Calculated properties

CoTeSe2 (#12) / r2SCAN / permittivity at 633 nm (ε1): 4.0 / permittivity at 633 nm (ε2): 18
BaAgNbS4 (P21/m) / r2SCAN+SOC / valence spin splitting: 0.00 meV / valence spin splitting coefficient α: 0.00 eV Å / conduction spin splitting: 0.00 meV / conduction spin splitting coefficient α: 0.00 eV Å
rock-salt YSe (Fm-3m) / r2SCAN / interband ε2 (3 eV): 1.1 / interband ε2 (5 eV): 5.6
WCo3Al2 (P4/mmm) / r2SCAN / log moment slope with log volume: 3.78 / hydrostatic bulk modulus: 177 GPa
Dy2Ni2In (Cmmm) / r2SCAN / states at the Fermi level per eV per atom of its element (Dy 5d): 0.49 / states at the Fermi level per eV per atom of its element (Ni 3d): 0.40 / states at the Fermi level per eV per atom of its element (In 5s): 0.041 / states at the Fermi level per eV per atom of its element (In 5p): 0.44
Li6Gd2UN6 (#162) / r2SCAN / bulk over shear modulus: 1.55 / longitudinal sound speed: 5.80 km/s / transverse sound speed: 3.41 km/s / mean sound speed: 3.78 km/s / Debye temperature: 498 K / minimum lattice thermal conductivity: 1.4 W/(m K)
HfZr2Co2 (P4/mbm) / r2SCAN / permittivity at 633 nm (ε1): -1.7 / permittivity at 633 nm (ε2): 24
KBe2F5 (#5) / r2SCAN / distance to the next valence band: 0.04 eV